Computed values

CoFe4 (P-3m1, No. 164) was studied in HSE12, where its calculated band gap equals 0.00 eV.
Within r2SCAN+rVV10, AlCo2Si (P2_1, No. 4) is found to have a calculated band gap of 0.00 eV.
The (110) surface of Ca2Ta2O7 (C2/m) (5.4 Å film) was studied in HSE12+SOC, where its calculated band gap equals 5.88 eV.
Within BEEF-vdW, RhPdZnAl (P4mm) is found to have a calculated band gap of 0.00 eV.
Within PBEsol+DMFT, the (1 1 1) Ga6La2Ni surface (Fm-3m, No. 225) (5.1 Å thin film) is found to have a calculated band gap of 0.00 eV.
the (11-20) KPZn surface (P6_3/mmc, No. 194) (8.1 Å thin film) was studied in PBEsol, where its calculated band gap equals 1.43 eV.
the (0 1 0) Al4GaP2Sb3 surface (Cm, No. 8) (4.2 Å thin film) was studied in r2SCAN+rVV10, where its calculated band gap equals 1.86 eV.
the (1 0 1) Mo4Rh5Zn surface (P4/mmm, No. 123) (8.1 Å thin film) was studied in HSE06, where its calculated band gap equals 0.00 eV.
the (1 0 0) AuCl4K5 surface (C2/m, No. 12) (12.9 Å thin film) was studied in HSE06, where its calculated band gap equals 2.99 eV.
the (10-10) CdSe4Sn3 surface (R-3m, No. 166) (3.6 Å thin film) was studied in HISS, where its calculated band gap equals 0.66 eV.
the (1 1 0) Cu7Rh3 surface (C2/m, No. 12) (14.1 Å thin film) was studied in HISS, where its calculated band gap equals 0.00 eV.
the (1 1 0) Br2I4Rb2Tc surface (C2/m, No. 12) (12.3 Å thin film) was studied in HSE06, where its calculated band gap equals 0.00 eV.
A (110) film of PdAuIn2 (about 12 Å thick, with Ag for the outermost In) was studied in HSE06, where its calculated band gap equals 0.00 eV.
the (0 1 0) Ag3Pt surface (C2/m, No. 12) (7.1 Å thin film) was studied in HSE06, where its calculated band gap equals 0.00 eV.
the (1 0 0) GaGeIr2La surface (P4/nmm, No. 129) (10.5 Å thin film) was studied in r2SCAN+D3(BJ), where its calculated band gap equals 0.00 eV.
Within HSE06, the (0 0 1) Au6CuIn2 surface (P4_2/mnm, No. 136) (4.0 Å thin film) is found to have a calculated band gap of 0.00 eV.
the (10-11) Ag3Pt2 surface (R-3m, No. 166) (7.2 Å thin film) was studied in r2SCAN, where its calculated band gap equals 0.00 eV.
A (001) thin film of AlCu2 (approximately 11 Å thick, with Ag on the outermost Al sites) was studied in HSE06, where its calculated band gap equals 0.00 eV.
Within GW (G0W0 from r2SCAN), Cs2HgTe2 (Ibam, No. 72) is found to have a calculated band gap of 2.70 eV.
A nanosheet of ordered PtS0.5Se1.5 (Cm, No. 8) (2-layer-thick film) was studied in r2SCAN+D3(BJ), where its calculated band gap equals 0.70 eV.
Mo4Cr9 (R-3m) was studied in optB88-vdW, where its calculated band gap equals 0.00 eV.
A (10-10) thin film of AgCs2I6La (approximately 7 Å thick, with Cl on the outermost I sites) was studied in PBEsol, where its calculated band gap equals 2.92 eV.
Within vdW-DF3-opt1, Ca2GaSi (Amm2, No. 38) is found to have a calculated band gap of 0.00 eV.
Within HISS, the (1 0 0) Ga4LaTi2 surface (I4/mmm, No. 139) (6.8 Å thin film) is found to have a calculated band gap of 0.00 eV.